Computed values

crystal	space group	functional	V/N [Å³ per atom]
Al₃Cu₃Ni₃NbTi₂	Imm2, #44	BEEF-vdW	14